Computed values

crystal; case; functional; remark; result
Y2Si2O7 (amorphous); one triplet O2 molecule, at one supercell's bottleneck, with a closest O–O contact of 2.23 Å and its centre 1.75 Å from the nearest atom of the empty host; r²SCAN on r²SCAN+rVV10 geometries; "not checked against measurements; a learned potential made the glass; bonds of the glass change; the search can miss sites where the gas takes an electron or reacts; what the saddle joins is unconfirmed; the barrier is only a lower bound for its path; the gas is partly an ion, which semilocal DFT favours; some of the gas's spin passes to the glass; one of the path's saddles is unconfirmed, so the barrier may be too low; a lower path may be missing"; "bottleneck energy of the easiest permeation path through the glass, relative to the permeant in vacuum 3.01 eV; overall diffusion barrier along the optimal minimum-energy path (MEP) through the glass, referenced to the lowest-energy site 2.49 eV"
MgAl2O4 (amorphous); one He atom, at one cell's bottleneck, in a ring of 4 Al and 4 O atoms, centred 1.67 Å from the nearest atom of the undisturbed glass, closest contact He to Al 2.00 Å; r²SCAN on r²SCAN+rVV10 geometries; "not checked against measurements; a learned potential made the glass; bonds of the glass change"; "bottleneck energy of the easiest permeation path through the glass, relative to the permeant in vacuum 1.73 eV; overall diffusion barrier along the optimal minimum-energy path (MEP) through the glass, referenced to the lowest-energy site 1.44 eV"
amorphous SiO2 of ordinary density, built by bond switching; one HF molecule, at one cell's bottleneck, in a ring of 7 Si and 7 O atoms, centred 2.45 Å from the nearest atom of the undisturbed glass, closest contact H to O 1.62 Å; rev-vdW-DF2 on r²SCAN+rVV10 geometries; "not checked against measurements; the glass is a bond-switching model"; "bottleneck energy of the easiest permeation path through the glass, relative to the permeant in vacuum 0.05 eV; overall diffusion barrier along the optimal minimum-energy path (MEP) through the glass, referenced to the lowest-energy site 0.49 eV"
amorphous Si44O66 cell representing SiOₓ at x = 1.5; one triplet O2 molecule, at one cell's bottleneck, in a ring of 10 Si and 9 O atoms, centred 2.49 Å from the nearest atom of the undisturbed glass, closest contact O to O 2.65 Å; r²SCAN+rVV10; "not checked against measurements; the glass is a bond-switching model; the search can miss sites where the gas takes an electron or reacts"; "bottleneck energy of the easiest permeation path through the glass, relative to the permeant in vacuum -0.03 eV; overall diffusion barrier along the optimal minimum-energy path (MEP) through the glass, referenced to the lowest-energy site 0.27 eV; ΔE_ZPE for the barrier to permeation 0.04 eV"
As2Se3 (amorphous); one triplet O2 molecule, at one supercell's bottleneck, with a closest O–As contact of 2.64 Å and its centre 2.51 Å from the nearest atom of the empty host; r²SCAN+rVV10; "not checked against measurements; a learned potential made the glass; the search can miss sites where the gas takes an electron or reacts; what the saddle joins is unconfirmed; the barrier is only a lower bound for its path"; "bottleneck energy of the easiest permeation path through the glass, relative to the permeant in vacuum 0.86 eV; overall diffusion barrier along the optimal minimum-energy path (MEP) through the glass, referenced to the lowest-energy site 0.98 eV; ΔE_ZPE for the barrier to permeation 0.03 eV"
LaAlO3 (amorphous); one Kr atom, at one cell's bottleneck, in a ring of 1 Al, 4 La and 5 O atoms, centred 1.32 Å from the nearest atom of the undisturbed glass, closest contact Kr to O 2.73 Å; r²SCAN on r²SCAN+rVV10 geometries; "not checked against measurements; a learned potential made the glass; bonds of the glass change; a lower path may be missing"; bottleneck energy of the easiest permeation path through the glass, relative to the permeant in vacuum 5.17 eV
Hf2Si2O5N2 (amorphous); one triplet O2 molecule, at one cell's bottleneck, in a ring of 2 Hf, 4 Si, 2 N and 4 O atoms, centred 1.84 Å from the nearest atom of the undisturbed glass, closest contact O to O 2.32 Å; r²SCAN+rVV10; "not checked against measurements; a learned potential made the glass; the search can miss sites where the gas takes an electron or reacts; for the intact gas, which may also react with the glass"; "bottleneck energy of the easiest permeation path through the glass, relative to the permeant in vacuum 2.37 eV; ΔE_ZPE for the barrier to permeation 0.06 eV"
TiSi2O6 (amorphous); one NH3 molecule, at one cell's bottleneck, in a ring of 1 Ti, 5 Si and 6 O atoms, centred 1.66 Å from the nearest atom of the undisturbed glass, closest contact H to O 1.76 Å; r²SCAN+rVV10; "not checked against measurements; a learned potential made the glass; one of the path's saddles is unconfirmed, so the barrier may be too low; a lower path may be missing"; "bottleneck energy of the easiest permeation path through the glass, relative to the permeant in vacuum 0.29 eV; overall diffusion barrier along the optimal minimum-energy path (MEP) through the glass, referenced to the lowest-energy site 1.37 eV; ΔE_ZPE for the barrier to permeation 0.15 eV"
amorphous Y2O3; one N2 molecule; r²SCAN+rVV10; "not checked against measurements; a learned potential made the glass; in some cells the gas is partly an ion, which semilocal DFT favours, or a lower path may be missing, or one of the path's saddles is unconfirmed, so the barrier may be too low"; "median Ea for permeation (highest transition state on the easiest route through the glass vs. the free gas, n = 5 cells) 3.31 eV; ZPVE-corrected permeation energy barrier (top of the easiest percolation path through the glass, free gas taken as zero, median over 5 cells) 3.38 eV"
Na2Si2O5 (amorphous); one Ar atom, at one cell's bottleneck, in a ring of 2 Na, 4 Si and 6 O atoms, centred 2.14 Å from the nearest atom of the undisturbed glass, closest contact Ar to O 2.58 Å; r²SCAN on r²SCAN+rVV10 geometries; "not checked against measurements; a learned potential made the glass"; "bottleneck energy of the easiest permeation path through the glass, relative to the permeant in vacuum 1.89 eV; overall diffusion barrier along the optimal minimum-energy path (MEP) through the glass, referenced to the lowest-energy site 1.94 eV"
GeSe (amorphous); one N2 molecule, at one cell's bottleneck, in a ring of 10 Ge and 6 Se atoms, centred 2.32 Å from the nearest atom of the undisturbed glass, closest contact N to Se 2.79 Å; rev-vdW-DF2 on r²SCAN+rVV10 geometries; "not checked against measurements; a learned potential made the glass"; "bottleneck energy of the easiest permeation path through the glass, relative to the permeant in vacuum 0.90 eV; overall diffusion barrier along the optimal minimum-energy path (MEP) through the glass, referenced to the lowest-energy site 1.13 eV"
GeO2 (amorphous); one HF molecule, at one supercell's bottleneck, with a closest H–O contact of 2.35 Å and its centre 3.02 Å from the nearest atom of the empty host; PBE0-D3(BJ) on r²SCAN+rVV10 geometries; "not checked against measurements; a learned potential made the glass; a lower path may be missing"; "bottleneck energy of the easiest permeation path through the glass, relative to the permeant in vacuum -0.22 eV; overall diffusion barrier along the optimal minimum-energy path (MEP) through the glass, referenced to the lowest-energy site 0.33 eV"